Simulation summary

Q: What does HSE06 give for a neutral O monovacancy (V(O)) in Sc₂Ti₂O₇ (space group C2/m)?
A: The vacancy-induced Δμ_tot is 0.00 μ_B.

Task: estimate the r²SCAN result for ordered K₀.₇₅Na₀.₂₅H (space group Pm3̄m).
Answer: magnetic moment 0.00 μB/atom

Q: What does r2SCAN+rVV10 give for KNa₂GdI₆ (space group R3) (remark: the magnetic order is undecided)?
A: The magnetic moment is 0.70 μB/atom.

Q: What does an optimally tuned hybrid (PBE-based, with a spin-orbit correction) give for ordered Ga₀.₅Al₀.₅Sb (space group R3m)?
A: The offset of the lowest direct gap above the band gap, calculated with the optimally tuned hybrid is 0.00 eV.

Task: estimate the r2SCAN+rVV10 result for LaAgTe₂ (space group P2/m).
Answer: formation energy per atom -1.16 eV atom⁻¹

Q: What does r²SCAN give for the (01-15) surface of Ta4V9 (space group R-3m)?
A: The surface energy γ is 2.74 J/m^2.

Task: estimate the G0W0@r2SCAN result for CaGeO3 (space group I41/a).
Answer: computed direct–fundamental quasiparticle gap difference (G₀W₀, electron–hole interaction neglected) 0.10 eV

Task: estimate the r²SCAN result for Ta₃Nb₂Ru (space group C2/m).
Answer: formation energy per atom -0.19 eV atom⁻¹